At the r2SCAN+D3(BJ) level, MgCdZnO3 (space group Cm) (remark: doubtful: it includes the strain energy of another functional's geometry) shows an energy of formation of -1.89 eV/atom. At the DFT (PBE) level, a two-dimensional structure of HfPt2Se6 (space group C2/m) (1 layer) (remark: doubtful: it includes the strain energy of another functional's geometry) shows an energy of formation of -0.69 eV/atom. According to DFT-LDA, ordered In0.5Al0.5As (space group P3m1) (remark: doubtful: it includes the strain energy of another functional's geometry) has an energy of formation of -0.32 eV/atom. According to DFT (PBEsol), a two-dimensional structure of ordered Hf0.5Zr0.5Se0.5S1.5 has an energy of formation of -1.51 eV/atom. At the PBE+D3(BJ) level, Cd2Zn2SnGeO8 (space group Pmm2) shows an energy of formation of -1.43 eV/atom. At the DFT-LDA level, BiAsSb2S6 (space group Cm) (remark: doubtful: it relaxed to a cell whose proportions differ from the given one's by over 8%) shows an energy of formation of -0.26 eV/atom. At the DFT (PBEsol) level, ordered SrHf0.5Ti0.5O3 (space group Fm-3m) shows an energy of formation of -3.30 eV/atom. According to RPBE, ordered Al0.5Ga1.5O3 (space group R3) (remark: doubtful: it includes the strain energy of another functional's geometry) has an energy of formation of -1.90 eV/atom. At the r2SCAN+rVV10 level, a two-dimensional structure of PdTiMoS6 (space group Cm) (1 layer) shows an energy of formation of -0.80 eV/atom. At the PET-OMAD-S (machine-learned potential) level, InGaAl4P6 (space group Cm) shows an energy of formation of -0.47 eV/atom. According to PBE+rVV10L, a two-dimensional structure of FeOCl-type titanium nitride iodide (1 layer) (remark: doubtful: it includes the strain energy of another functional's geometry) has an energy of formation of -1.31 eV/atom. According to DFT (PBE), a two-dimensional structure of In4Ga2SeS5 has an energy of formation of -0.56 eV/atom. According to DFT (PBEsol), monoclinic caesium hydrogen sulphate has an energy of formation of -1.69 eV/atom. As measured, it has a formation enthalpy of -1158.1 kJ/mol (298 K). According to PET-OMat-S (machine-learned potential), hexagonal BaVSe3 has an energy of formation of -1.21 eV/atom. At the DFT (PBE) level, ordered ZnS0.5Se0.25Te0.25 (space group Cm) shows an energy of formation of -0.67 eV/atom. According to DFT (PBE), LiBiO3 (lithium bismuthate) (space group R-3) has an energy of formation of -1.21 eV/atom. According to PBE+D3(BJ), NbSSe (space group P-3m1) has an energy of formation of -1.02 eV/atom. According to DFT (PBEsol), ordered Sn0.125Si0.875C (space group Cm) (remark: doubtful: it includes the strain energy of another functional's geometry) has an energy of formation of -0.08 eV/atom. At the DFT-LDA level, ordered Zr0.5Ti0.5N (space group R-3m) (remark: doubtful: it includes the strain energy of another functional's geometry) shows an energy of formation of -2.35 eV/atom. According to vdW-DF-C09, ordered MgSn0.5Si0.5N2 (space group I-4) (remark: doubtful: it includes the strain energy of another functional's geometry) has an energy of formation of -1.01 eV/atom. According to MACE-MPA-0 (machine-learned potential), HfSnGe2O8 (space group Cm) has an energy of formation of -2.20 eV/atom. According to SevenNet-l3i5 (machine-learned potential), YScTa2O8 (space group P2) has an energy of formation of -3.21 eV/atom. According to DFT (PBE), NiCdSn2 (space group P-3m1) (remark: doubtful: it includes the strain energy of another functional's geometry) has an energy of formation of -0.10 eV/atom. At the DFT (PBE) level, LiYHfZr (space group P3m1) shows an energy of formation of 0.17 eV/atom. According to DFT (PBE), TiSi (space group Cmmm) has an energy of formation of -0.54 eV/atom. Measurements on TiSi (Pnma) find a formation enthalpy of -39.2 kcal/mol (298 K). At the DFT (PBEsol) level, BaSrTi2O6 (space group Imm2) shows an energy of formation of -3.20 eV/atom. At the PET-OMat-S (machine-learned potential) level, ordered GaSb0.25As0.75 (space group P-43m) shows an energy of formation of -0.26 eV/atom. According to DFT (PBEsol), Al4B4As5PSb2 (space group P1) has an energy of formation of 0.04 eV/atom. At the MACE-MPA-0 (machine-learned potential) level, MgCd2Zn3O6 (space group Pm) shows an energy of formation of -1.50 eV/atom. At the PET-OMat-S+D3(BJ) (machine-learned potential) level, a two-dimensional structure of In3Ga3Se4Te2 (space group Cm) (1 layer) shows an energy of formation of -0.37 eV/atom. At the DFT (PBEsol) level, PdAuSn8 (space group C222) shows an energy of formation of -0.22 eV/atom. According to r2SCAN meta-GGA, Pd2GaSb (space group Pmn21) (remark: doubtful: it includes the strain energy of another functional's geometry) has an energy of formation of -0.51 eV/atom.